amorphous Al2O3 with 7.2 OH per nm², reaction [C6H13S]* + MoO2Cl2 → Cl* + [C6H13S]MoO2Cl at a full inhibitor layer of hexanethiol (bound by HexSH + OH* → C6H13S* + H2O; 4.5 per nm²), 1.11 nm² cell, gas at 10 Pa | transition-state theory on ωB97M-V//r²SCAN+rVV10 (remark: not checked against measurements; from a constrained structure, not a true saddle; one patch of a glass that a learned potential made; the separated products may be too high; the slab has a lower form; with estimated vibrations) | common logarithm of the net per-site reaction rate in s⁻¹ at 250 °C, competition from other reactions ignored: -0.4 | common logarithm of the net per-site reaction rate in s⁻¹ at 400 °C, competition from other reactions ignored: -0.4 | common logarithm of the net per-site reaction rate in s⁻¹ at 550 °C, competition from other reactions ignored: -0.3
gaseous 2,2,6,6-tetramethyl-3,5-heptanedione (enol) (Hthd), C atom (bonded to O and 2 C; C-O 1.32 Å, C-C 1.37 to 1.51 Å), isolated molecule | r²SCAN on r²SCAN+rVV10 geometries | ground-state Bader charge of C: 0.67 e | final-state Bader charge of C, including the core-hole charge: -0.48 e
an O vacancy with added 2 Cl near the interface of amorphous Al2O3 on amorphous InGaZnO4, 0.2 Å into the amorphous InGaZnO4 from interface 1 | HISS (remark: one site in one model; a metastable level in HSE06; the same calculation in HSE06 missed its lab check) | (+1/0) charge transition level above the VBM of amorphous InGaZnO4: 1.63 eV
melt-quenched amorphous InGaZnO4 (quench rate 3 K/ps), O atom (bonded to 2 In and 1 Ga at 1.85 to 2.11 Å), non-defective cell, melt-quench realization 4 | r²SCAN with semicore states (remark: such values missed their lab check; a learned potential made the glass) | ¹⁷O quadrupole coupling C_Q (eQV_zz/h): 5.08 MHz
gas-phase reaction TaCl2(NH2)3 → TaCl2(NH2)2 + NH2 | a collision-limit estimate on ωB97M(2)//PBE0-D3(BJ) (remark: not checked against measurements) | upper-bound log10 k(p→∞) at 200 °C, with k in s⁻¹: -20.5 | upper-bound log10 k(p→∞) at 300 °C, with k in s⁻¹: -13.6 | upper-bound log10 k(p→∞) at 400 °C, with k in s⁻¹: -8.8
gas-phase dissociation Cr(acac) → Cr + acac, acac: acetylacetonato | PBE0-D3(BJ)//ωB97X-D3(BJ) (remark: not checked against measurements) | 0 K bond dissociation energy: 3.31 eV
m-ZrO2, H_i-O_i associate, charge +1, at a 3-fold site of O, C1 symmetry, local vibrational mode: the highest of 3, mainly a stretch of O-H | RPBE at r²SCAN's lattice | harmonic vibrational frequency: 3491 cm^-1
amorphous oxide with a metal composition of In:Ga:Zn = 4:2:3, O atom (bonded to 2 Ga and 1 Zn; 1.88 Å from the defect) at interstitial H (charge -1; as a hydroxyl; nearest metals Zn at 2.7 Å, Ga at 2.7 Å, Zn at 2.7 Å, In at 2.8 Å and In at 3.0 Å) | DFT-r2SCAN (remark: not checked against measurements; a learned potential made the glass; metals trap two of the electrons, and in HSE06 such forms are almost never as stable as charge +1; includes a lasting rearrangement of the glass; without the cell's charged background, about 0.2 eV higher per unit of positive charge; with the core hole its sign may differ) | O 1s binding energy shift without final-state effects, relative to the O average in the defect-free film: 0.21 eV | initial-state O 1s core-level shift (CLS) from the same atom's binding energy in the pristine structure: 0.16 eV
Ta(NMe2)5 adsorbed on amorphous SiO2 with 4.1 Si-CH3 per nm², molecularly adsorbed at 0.69 per nm² | rev-vdW-DF2//r²SCAN+rVV10 (remark: not checked against measurements; one small patch, and a learned potential made the glass) | Ead (negative values indicate attraction to the surface): -0.60 eV
the gas-phase dissociative electron attachment e⁻ + TaO(OH)2 → Ta(OH)2⁻ + O | PBE0-D3(BJ)//ωB97X-D3(BJ) (remark: not checked against measurements) | thermodynamic threshold energy at 0 K: 7.37 eV
bare ruthenium(0001), reaction Ru(EtCp)2 → C14H17Ru* + H* (by C-H scission; Ru(EtCp)2 = bis(ethylcyclopentadienyl)ruthenium) at a full inhibitor layer of diethyl sulfide (bound by Et2S → C2H5S* + C2H5*; 2.5 per nm²), less one molecule per cell,, 1.57 nm² of surface per supercell | optB88-vdW//r²SCAN+rVV10 (remark: not checked against measurements; an unconfirmed saddle; the inhibitors move aside, over an unknown barrier) | ETS relative to the separated reactants: -0.16 eV | transition-state energy relative to the adsorbed state: 0.70 eV | shift of the transition-state energy by the inhibitor, inhibited less uninhibited surface, each at its best site: 1.51 eV
gas-phase dissociation MgH(NHMe) → MgH + NHMe | CCSD(T)//ωB97X-D3(BJ) (remark: not checked against measurements) | 0 K bond dissociation energy: 3.28 eV
sublimation of 1/2 Ni2(C5H5)2(CO)2(s) to NiC6H5O(g), type: molecular crystal, space group: P-1, Z (primitive): 4, model: ordered (actual crystal disordered) | r²SCAN+rVV10//rev-vdW-DF2 (remark: the same calculation in rev-vdW-DF2 missed its lab check on differences between like compounds) | static-lattice sublimation energy: 175.0 kJ/mol | heat of sublimation at 298 K (approximated as static energy − 2RT): 170.0 kJ/mol
gas-phase reaction Rh(EtCp)(chd) → Rh(cyclo[CH2CHCHCHCHCH]) + EtCpH, EtCpH: 1-ethylcyclopentadiene, chd: 1,3-cyclohexadiene | transition-state theory on ωB97M(2)//PBE0-D3(BJ) with Lindemann falloff (remark: the same calculation in ωB97M-V missed its lab check on main-group rates; the saddle lies below the separated products; a ground state's spin is unsure) | log10(k/s⁻¹) at 300 °C and 100 Pa N2: -15.1
O vacancy close to the Si(001)/SiO2 interface, 0.0 Å into the Si from interface 1, total charge 0, reaction: Si-Si + H2 → Si-H + H-Si | DFT-HSE06 (remark: one path at one site in one model; the products have a lower arrangement; not checked against measurements) | formation energy of the final state from the neutral site and gas-phase H2: 0.71 eV
4H-SiC, point defect Ti_i, N↑ − N↓ equivalent to 0 μB at q = +4 and 1 μB at q = +3 | DFT-r2SCAN (remark: an unsure charge correction; one charge would lose its carrier to a band; such energies were too low in their lab check) | classical (Franck-Condon) emission energy for radiative electron capture at charge +4: 2.25 eV | E_abs for hole photoemission to the valence band from q = +4 (vertical): 0.36 eV
CH2CCHC(ads) → CHCCHC(ads) + H(ads) on IrAl(110) with mixed Al/Ir termination | rev-vdW-DF2 (remark: this method missed its lab check) | activation barrier relative to the adsorbed reactant: 0.73 eV
(111) face of bare copper, ordered monolayer of the alcohol C12H26O (R-OH → RO* + ½ H2, R = dodecyl), molecular coverage 5.21 nm⁻², 2 per periodic cell | optB88-vdW on rev-vdW-DF2 geometries (remark: not checked against measurements) | SAM formation energy per molecule vs the unfunctionalized surface and gas-phase precursor (negative if exothermic): -1.53 eV
second transition state (TS2) on the pathway in which OH⁻ attacks Ge(SiH3)2F-SiH3 (a cluster representing SiGe) in water and breaks its Ge–Si bond, 3 further explicit waters, etchant at 1 mol/L, associative path; at this point: Ge-Si breaks | B3LYP-D4/C-PCM | Ge(central)–Si(leaving) bond length: 3.129 Å | imaginary frequency magnitude: 137 cm^-1
zinc-blende GaP, point defect P_i, charge 0, spin 1/2, about Cs symmetry, nucleus: Ga with 4 P at 2.33 to 2.41 Å, 2.78 Å from the atom with the most spin, mean of 2 alike | DD-PBE0 on HSE06 geometries (remark: the isotropic part lacks core polarization) | A_iso(⁶⁹Ga): 22.1 MHz | ⁶⁹Ga anisotropic hyperfine parameter b (A∥ = a + 2b): -2.32 MHz
AlN (wurtzite), Ca content 8.33% and Zr content 8.33% of cation sites, (0001) epitaxial film, +1% biaxial strain, alloy modeled by one Al40Ca4Zr4N48 SQS | r²SCAN+rVV10 | mean Born effective charge of N, ⊥ c: -2.65 e | mean Z*33 of N (3 ∥ c): -2.83 e
the gas-phase reaction Si(CH3)3(NHSi(CH3)3) + cyclo[OSiH2OSiH2] → Si(CH3)3(NHSiH2OSiH2OSi(CH3)3), second reactant: a molecular model of a siloxane ring of two Si; surface modeled: silica | ωB97X-D3(BJ) | activation entropy at 298 K and 1 bar relative to the separated reactants on the singlet surface: -208.5 J/(mol K) | zero-point energy correction to the activation enthalpy from separated reactants (singlet pathway): 13.7 kJ/mol
H-passivated Si(100)-2×1 with each dimer atom bonded to one H, reaction EtOH → OEt* + H* (by O-H scission, opening one of the surface's Si-Si bonds; EtOH = ethanol), 1.18 nm² of surface per supercell | HSE06-D3(BJ)//r²SCAN+rVV10 (remark: r2SCAN+rVV10 missed its lab check on barriers) | transition-state energy relative to the adsorbed state: 1.13 eV | ETS relative to the separated reactants: 0.80 eV
In2O3 (amorphous), In atom (bonded to 5 O at 2.10 to 2.20 Å), non-defective cell, melt-quench realization 1 | DFT-r2SCAN (remark: such values missed their lab check, which had only other elements; a learned potential made the glass) | ¹¹⁵In quadrupolar coupling constant C_Q: 170 MHz | η (EFG): 0.34